Computed values

Interstitial N in α-Al2O3 (R-3c) (charge +2, spin 1/2, about C1 symmetry, nucleus: Al with 6 O at 1.84 to 2.03 Å, 2.6 Å from the atom with the most spin) was studied in r2SCAN on HSE06 geometries (remark: a lower, rearranged state exists; the isotropic part lacks core polarization), where its isotropic hyperfine parameter a for ²⁷Al equals 19.0 MHz and its b(²⁷Al) = (A∥ − A_iso)/2 equals 1.79 MHz. A nitrogen self-interstitial (N_i) in wurtzite AlN (P6_3mc, No. 186) (charge +2, spin 1/2, about C1 symmetry, nucleus: Al with 4 N at 1.82 to 1.93 Å, 1.93 Å from the atom with the most spin) was studied in r2SCAN on HSE06 geometries (remark: the isotropic part lacks core polarization), where its isotropic hyperfine parameter a for ²⁷Al equals 6.78 MHz and its b(²⁷Al) = (A∥ − A_iso)/2 equals 2.98 MHz.